Simulation summary

r²SCAN predicts that the thorium nickel silicide ThNi₂Si in Cmcm has a volume of 16.6 Å³/atom. r²SCAN predicts that CsTi₂Po₂O in P4/mmm has a volume of 27.2 Å³/atom.